{"compound": "dissociation of adsorbed NH₃ into adsorbed NH₂ and H on F-precovered Mo(321) (10.8 F atoms per nm²)", "system": "slab cell with a surface area of 1.11 nm²", "method": "optB88-vdW//rev-vdW-DF2", "remark": "the same calculation in rev-vdW-DF2 missed its lab check on clean surfaces' barriers; any barrier to entering the layer is left out", "TS energy vs. gas-phase reactant [eV]": 0.26}
{"compound": "gas-phase ion-pair formation e⁻ + Nb(SiMe3)F4 → Nb(SiMe3)F3⁺ (rearranged) + F⁻ + e⁻", "method": "ωB97M-V//ωB97X-D3(BJ)", "remark": "not checked against measurements; a ground state's spin is unsure", "reaction threshold energy from thermochemistry at 0 K [eV]": 8.91}
{"compound": "GaAl₃P₄", "space_group": "P4̄3m", "system": "point defect Nb_Ga, ordered alloy, elemental reference states for all atomic chemical potentials", "method": "r2SCAN with HSE06 band edges", "remark": "not checked against measurements", "formation energy (EF = Eg/2) [eV]": 1.67, "energetically most favorable charge state, Fermi level halfway between VBM and CBM [e]": 0.00}
{"compound": "amorphous In-Zn-O with In:Zn = 5:1", "system": "In atom (with a share of the trapped electrons; neighbours O at 2.09, 2.14, 2.16 and 2.33 Å; nearest metal In at 2.95 Å; 2.38 Å from the defect) at an O vacancy holding one H (charge -1; as H on metal; the missing O was bonded to 3 In; nearest metals In at 1.8 Å, In at 2.1 Å, In at 2.4 Å, In at 3.4 Å and In at 3.6 Å)", "method": "HSE06 on r2SCAN geometries", "remark": "such values missed their lab check, which had only other elements; a learned potential made the glass; it may ionize in a larger cell; metals trap two of the electrons, and in HSE06 such forms are almost never as stable as charge +1; the sign means little, as η is near 1", "nuclear quadrupole interaction constant C_Q(¹¹⁵In) [MHz]": 164, "asymmetry parameter η of the electric field gradient tensor": 0.95}
{"compound": "Q³ α-cristobalite SiO₂(101) surface (4.9 SiOH nm⁻²)", "system": "band of the Si-O stretch of O bonded to Hf and Si (mixed with the Hf-O stretch of O bonded to Hf and Si; one mode per cell) at the reacting site before the step Hf-O-H* + AlMe3 → Hf-O-AlMe2* + CH4 (earlier: HfCl4 binds at O-H and loses Cl as HCl, then H2O replaces the grafted group's Cl with OH, releasing HCl (three times)), 1.6 nm² per periodic cell", "method": "r2SCAN+rVV10", "bond length averaged over the stretching bonds [angstrom]": 1.608, "Cartesian interatomic force constant along the bond [eV/Å²]": 26.6, "share of the assigned vibration in the band [%]": 49}
{"compound": "V_O + F near the interface of o-Hf₀.₅Zr₀.₅O₂(100) on amorphous SiO₂", "system": "at a depth of 1.9 Å in amorphous SiO₂ from interface 1", "method": "HISS", "remark": "one site in one model; the same calculation in HSE06 missed its lab check", "(+1/-1) charge transition level above the VBM of orthorhombic Hf₀.₅Zr₀.₅O₂ [eV]": 4.02}
{"compound": "the reaction HCOOH* → CHOH* + O* on Ir(211) precovered with 1.6 acac per nm²", "system": "1.82 nm² cell, acac: acetylacetonate", "method": "harmonic transition-state theory on optB88-vdW//rev-vdW-DF2", "remark": "the same calculation in rev-vdW-DF2 missed its lab check on clean surfaces' barriers; the layer rearranges into a lower form than its reference; the layer has a lower arrangement that the search missed; counts from the reactant's rearranged layer; the top may be too high, as its layer is in a higher form than the reactant's; the search may have missed a lower arrangement of the layer", "log10 of the forward rate coefficient in s⁻¹ at 200 °C": 4.4, "log10 of the forward rate coefficient in s⁻¹ at 300 °C": 5.7, "log10 of the forward rate coefficient in s⁻¹ at 400 °C": 6.6}
{"compound": "amorphous MgSiO3", "system": "reaction Mg-O + NH3 → Mg-NH2 + H-O of one molecule with one Mg-O bond, at one 2.09 Å bond picked as typical, with the attacked Mg bonded to 5 O, and the leaving O to 1 Si and 3 Mg at angles of 91°, 95° and 104° to the bond", "method": "transition-state theory on r2SCAN+rVV10", "remark": "not checked against measurements; a learned potential made the glass; other bonds change too; may be several orders of magnitude too high; the search is unsure in glasses with a metal; includes the molecule's move from another atom, where it may react more easily; rough, as the saddle's unstable mode wasn't resolved; a higher saddle may lie on the way; no tunnelling or back reaction", "log10 rate coefficient (s⁻¹, molecule already at the bond, 25 °C)": 3.9}
{"compound": "wurtzite ZnO(0001) with a bridging hydroxyl coverage of 5.6 OH/nm²", "system": "reaction OH* + EtOH → OEt* + H2O (surface group's replacement), in-plane supercell area 1.08 nm²", "method": "r2SCAN+rVV10", "remark": "a more strongly bound state lies off this path; the polar slab has an unscreened field", "zero-point correction to E_ads before reaction [eV]": 0.00}
{"compound": "gaseous Ru(dmae)", "system": "name: (2-dimethylaminoethoxo)ruthenium", "method": "G0W0@ωB97X-D3(BJ)//ωB97X-D3(BJ)", "remark": "not checked against measurements; a ground state's spin is unsure", "EB of occupied level 13 (numbered from the HOMO, degenerate levels grouped) [eV]": 13.6, "EB of occupied level 14 (numbered from the HOMO, degenerate levels grouped) [eV]": 14.5, "EB of occupied level 15 (numbered from the HOMO, degenerate levels grouped) [eV]": 15.1, "EB of occupied level 16 (numbered from the HOMO, degenerate levels grouped) [eV]": 16.1, "EB of occupied level 17 (numbered from the HOMO, degenerate levels grouped) [eV]": 16.8, "EB of occupied level 18 (numbered from the HOMO, degenerate levels grouped) [eV]": 19.2}
{"compound": "monoclinic ZrO2", "space_group": "P21/c", "system": "Mn on Zr's site, net spin 3 μB at charge 0 and 4 μB at charge -1", "method": "HISS", "remark": "such values missed their lab check", "vertical emission energy for radiative electron capture at charge state 0 [eV]": 2.57, "E_abs for electron photoemission to the conduction band from q = -1 (vertical) [eV]": 5.42}
{"compound": "isolated W adatom at the B-type step (triangular microfacet) on Zr(0001)", "method": "RPBE", "remark": "the same calculation in r2SCAN+rVV10 missed its lab check on barriers; the adatom is metastable, as it's lower once it enters or rearranges the surface; it may sink or react before it hops; the program warned about an electronic state; the slab's magnetism may be an artefact", "terrace hopping barrier, upper terrace [eV]": 0.221, "diffusion barrier for hopping along the lower step edge [eV]": 0.194, "Ea for step descent by hopping (initial state at the upper step edge) [eV]": 2.151, "ESB for a descending hop (descent transition state relative to terrace transition state) [eV]": 0.561, "push-out barrier for step descent, from the upper edge [eV]": 0.098, "Ehrlich–Schwoebel barrier for exchange (step-descent saddle energy minus terrace saddle energy) [eV]": -1.492}
{"compound": "bare buckled-dimer Ge(100)-p(2×2) surface", "system": "band of the Mo-O stretch of O bonded to Mo (one mode per cell) at the reacting site after the step MoO2Cl* → MoO2* + Cl* (earlier: MoO2Cl2 dissociates at its bond to Cl), 1.3 nm² per periodic cell", "method": "GGA-PBEsol", "remark": "not checked against measurements; the product may have lower forms; rough, from few k-points", "in-plane infrared intensity Ix + Iy per cell [km/mol]": 960}
{"compound": "zirconium disilicide", "space_group": "Cmcm", "system": "off-center F on Si's site, Wyckoff 4c site of Si, shortest interatomic distance 2.60 Å (to Si)", "method": "r²SCAN", "remark": "another form may be the real one", "relaxation volume in a 216-site supercell [Å3]": 4.7}
{"compound": "Ru(0001) surface with a 1/4 ML p(2×2) oxygen adlayer in hcp hollow sites", "system": "C atom (in C2H6In; bonded to 3 H and In; one of 2 alike) of the adsorbed product of the step InMe3 → InMe2* + Me*, adsorbed at an areal density of 0.99/nm²", "method": "r2SCAN ΔSCF on r2SCAN+rVV10 geometries", "remark": "not checked against measurements; the product may have lower forms", "work-function-corrected C 1s BE shift (adsorbate-free surface Φ added) relative to C coordinated to 3 H and one In in trimethylindium (TMI) vapor [eV]": 0.23, "initial-state part of the C 1s shift (relative to C bonded to 3 H and In in gaseous InMe3, after adding the adsorbate-free surface's work function) [eV]": 1.94, "final-state (screening) part of the C 1s shift (relative to C bonded to 3 H and In in gaseous InMe3, after adding the adsorbate-free surface's work function) [eV]": -1.71}
{"compound": "InGaZnO₄ (amorphous, surface OH: 6.9 nm⁻²)", "system": "band of the Ga-O stretch of OH bonded to Ga and In (2 modes per cell) at the reacting site after the step O-GaMe2* + H2O → O-GaMe(OH)* + CH4 (earlier: GaMe3 binds at O-H and loses Me as CH4), 1.2 nm² per periodic cell", "method": "GGA-PBEsol", "remark": "not checked against measurements; one small patch, and a learned potential made the glass; the product may have lower forms; rough, from few k-points", "in-plane infrared intensity Ix + Iy per cell [km/mol]": 130}